First-principles data

C54 TiSi2(001) / about 10 Å of melt-quenched TiN / C54 TiSi2(001) junction, the lowest in energy of 3 small samples, listed from the bottom up, close-packed rows parallel, with a the shortest axis and c the longest | RPBE (remark: the same calculation in r2SCAN missed its lab check; a learned potential made the glass) | minimum rigid work of separation over all cuts 2.78 J/m^2 | rigid work of separation (between the lower TiSi2 and the TiN) 2.78 J/m² | rigid work of separation (between the TiN and the upper TiSi2) 4.44 J/m²
the B20 CoSi(001) / about 10 Å of melt-quenched TiN / B20 CoSi(001) junction, the lowest in energy of 3 small samples, listed from the bottom up, close-packed rows parallel | RPBE (remark: the same calculation in r2SCAN missed its lab check; a learned potential made the glass; the film is partly ordered) | minimum rigid work of separation over all cuts 2.87 J/m^2 | work of separation with relaxation, at the weakest rigid cut 1.79 J/m^2 | rigid work of separation (between the lower CoSi and the TiN) 2.92 J/m² | rigid work of separation (between the TiN and the upper CoSi) 2.87 J/m²
MnP-type NiSi(010) / about 5 Å of melt-quenched TiN / MnP-type NiSi(010) junction, lowest-energy of 3 small samples, layers listed bottom to top, close-packed rows parallel | RPBE (remark: the same calculation in r2SCAN missed its lab check; a learned potential made the glass; the film has reacted with the leads) | minimum rigid work of separation over all cuts 2.58 J/m^2 | work of separation with relaxation, at the weakest rigid cut 1.29 J/m^2 | rigid work of separation (between the lower NiSi and the TiN) 2.68 J/m² | rigid work of separation (between the TiN and the upper NiSi) 2.58 J/m²
Al-terminated θ-CuAl2(110) / about 10 Å of melt-quenched TaN / Al-terminated θ-CuAl2(110) junction, average of 3 small cells, bottom to top, close-packed directions parallel | DFT-r2SCAN (remark: this method missed its lab check; a learned potential made the glass; it has moments that may be an artifact) | minimum rigid work of separation over all cuts 2.45 J/m^2 | work of separation with relaxation, at the weakest rigid cut 2.25 J/m^2
melt-quenched MoO2 interlayer about 10 Å thick between bcc Mo(110) electrodes, lowest-energy of 3 small samples, layers listed bottom to top, close-packed rows parallel | DFT-PBEsol (remark: the same calculation in r2SCAN missed its lab check; a learned potential made the glass; the film has reacted with the leads) | minimum rigid work of separation over all cuts 2.84 J/m^2 | work of separation with relaxation, at the weakest rigid cut 0.99 J/m^2 | rigid-cut work of separation, lower Mo/MoO2 7.40 J/m^2 | rigid W_sep at the MoO2/upper Mo interface 6.43 J/m^2
the fcc Rh(111) / about 10 Å of melt-quenched TaN / fcc Rh(111) junction, the lowest in energy of 3 small samples, listed from the bottom up, close-packed rows parallel, the two leads twinned | DFT-PBEsol (remark: the same calculation in r2SCAN missed its lab check; a learned potential made the glass; the film is partly ordered) | minimum rigid work of separation over all cuts 3.93 J/m^2 | work of separation with relaxation, at the weakest rigid cut 3.83 J/m^2 | rigid-cut work of separation, lower Rh/TaN 5.79 J/m^2 | rigid W_sep at the TaN/upper Rh interface 6.46 J/m^2
the fcc Cu(111) / about 10 Å of melt-quenched Ta2ON / fcc Cu(111) junction, the lowest in energy of 3 small samples, listed from the bottom up, close-packed rows parallel, the two leads twinned | DFT-PBEsol (remark: the same calculation in r2SCAN missed its lab check; a learned potential made the glass) | minimum rigid work of separation over all cuts 3.04 J/m^2 | work of separation with relaxation, at the weakest rigid cut 2.86 J/m^2 | rigid-cut work of separation, lower Cu/Ta2ON 3.57 J/m^2 | rigid W_sep at the Ta2ON/upper Cu interface 4.50 J/m^2